DFT-r2SCAN run on CrCsTe2 (R-3m, #166) finished: conduction-band effective mass = 0.78 mₑ
DFT-r2SCAN run on LiGaO2 (Pmc21) finished: conduction-band effective mass = 0.39 mₑ
r2SCAN+D4 run on GaTeI (Pnnm, #58) finished: conduction-band effective mass = 0.43 mₑ
r2SCAN+rVV10 run on TlNaS (P4/nmm, #129) finished: conduction-band effective mass = 0.30 mₑ
r2SCAN+rVV10 run on cubic CdO2 (Pa-3) finished: conduction-band effective mass = 2.41 mₑ
DFT-r2SCAN run on InBiS2Cl2 (P2_1/m, #11) finished: conduction-band effective mass = 0.40 mₑ
DFT-r2SCAN run on Hf2NaN3 (Cmcm, #63) finished: conduction-band effective mass = 0.32 mₑ
r2SCAN+rVV10 run on ZnMn2As2 (C2/m, #12) finished: conduction-band effective mass = 0.49 mₑ
r2SCAN+rVV10 run on ZrIn2ZnS5 (P3m1, #156) finished: conduction-band effective mass = 0.99 mₑ
DFT-r2SCAN run on Te2S (C2, #5) finished: conduction-band effective mass = 0.39 mₑ
DFT-r2SCAN run on Zn2Sb3Br (C2/c) finished: conduction-band effective mass = 0.27 mₑ
DFT-r2SCAN run on SnS2 (C2/m, #12) finished: conduction-band effective mass = 0.46 mₑ
DFT-r2SCAN run on AuAgBr2 (C2/m, #12) finished: conduction-band effective mass = 0.54 mₑ
DFT-r2SCAN run on ZnMnCaP2 (P2_1/m, #11) finished: conduction-band effective mass = 0.76 mₑ
DFT-r2SCAN run on TlIn(BO3)2 (R-3) finished: conduction-band effective mass = 0.48 mₑ
DFT-r2SCAN run on TlSbS2 (P2_1/m, #11) finished: conduction-band effective mass = 0.35 mₑ
r2SCAN+rVV10 run on AgSbI4 (P2/m, #10) finished: conduction-band effective mass = 0.37 mₑ
r2SCAN+rVV10 run on MnBaSbF (P4/nmm, #129) finished: conduction-band effective mass = 2.04 mₑ
r2SCAN+rVV10 run on C10H8 (P2_1/c, #14) finished: conduction-band effective mass = 4.94 mₑ
DFT-r2SCAN run on AgYTe2 (P-42_1m, #113) finished: conduction-band effective mass = 0.56 mₑ
r2SCAN+rVV10 run on hexagonal antiperovskite Ba3SbN (P63/mmc) finished: conduction-band effective mass = 0.41 mₑ
r2SCAN+rVV10 run on Ta2Mo2O11 (R-3m) finished: conduction-band effective mass = 0.87 mₑ
DFT-r2SCAN run on ZnSb2O6 (P-31m, #162) finished: conduction-band effective mass = 0.27 mₑ
DFT-r2SCAN run on Li5SbSe (P4/mmm, #123) finished: conduction-band effective mass = 0.43 mₑ